According to HSE06, cobalt on the lanthanum site in A-La₂O₃ (charge +1, spin 5/2, about C3v symmetry, nucleus: Co with 4 O at 1.79 to 1.84 Å, part of the defect and with the most spin) (remark: transition-metal guests' couplings missed their lab check; the orbital term is left out, and may be large) has a ⁵⁹Co Fermi contact coupling constant of -144 MHz and an anisotropic ⁵⁹Co hyperfine parameter b (A∥ = a + 2b) of -2.61 MHz.